Crystal	Symmetry	Case	Method	Mean atomic volume [Å³/atom]
Pr2CoCrO6	R-3	-	GGA-PBEsol	10.8
Ti₂W₅	No. 69	-2.25% isotropic strain within the (001) plane	GGA-PBEsol	15.3
LaPtPb₂Si	No. 107	-	r²SCAN	24.8
SrMg₂Hg₂	No. 139	+2.4% isotropic strain within the (100) plane	HISS	26.8